DFT results

* amorphous InGaZnO4 of low density (4.75 g/cm³), In atom (bonded to 5 O; 2.80 Å from the defect) at interstitial H (charge +1; as a hydroxyl; nearest metals Ga at 2.6 Å, In at 2.8 Å, Ga at 2.9 Å, Zn at 3.0 Å and Zn at 3.4 Å): LAK on r2SCAN geometries (remark: such values missed their lab check, which had only other elements; a learned potential made the glass) QCC C_Q for In-115 190 MHz